Computed values

rock-salt potassium iodide, (001) surface plane, 14.0 Å film | HSE06@PBE | electron affinity 1.44 eV; vs experimental value: KI (Fm-3m): electron affinity = 1.2 eV